DFT results

Calculations on TiGeSi(010) surface [Fdd2] with r2SCAN meta-GGA yield a surface formation energy of 1.85 J/m².

With r2SCAN meta-GGA, we obtain for the (112) surface of Ni4IrB3 [I4/mcm] (no spin) a surface formation energy of 1.69 J/m².

With r2SCAN meta-GGA, we obtain for dhcp lanthanum(10-11) surface a surface formation energy of 0.79 J/m².

With r2SCAN meta-GGA, we obtain for the (100) surface of Mg2FeIr5B2 [P4/mbm] a surface formation energy of 2.38 J/m².

Calculations on Na23AgSi12O36(2-10) surface [P1] with r2SCAN meta-GGA (remark: may be polar) yield a surface formation energy of 0.61 J/m².

With r2SCAN meta-GGA, we obtain for the (101) surface of Zr2O3Se [P21] a surface formation energy of 0.78 J/m².

With r2SCAN meta-GGA, we obtain for o-zirconium(IV) nitride(001) surface a surface formation energy of 1.30 J/m².

Calculations on Ti2AlC MAX phase(10-11) surface [P63/mmc] with r2SCAN meta-GGA yield a surface formation energy of 2.26 J/m².